| Crystal | Symmetry | Functional | Result |
|---|---|---|---|
| NiAs-type AlP | P63/mmc | r2SCAN meta-GGA | u_rms,∥c(Al, 298 K) 0.082 Å; Al RMS displacement ⊥ c at 298 K 0.092 Å; u_rms,∥c(P, 298 K) 0.083 Å; P RMS displacement ⊥ c at 298 K 0.073 Å |
| olivine-type SnMn₂Se₄ | - | r2SCAN+rVV10 and PBEsol+U | high-frequency dielectric constant 9.24; lattice contribution to the permittivity ε_latt 6.84; refractive index n 3.04; optical birefringence 0.311; reflectivity below the band gap 0.255; electronic part of the polarisability (α_el) 29.8 Å³ per formula unit |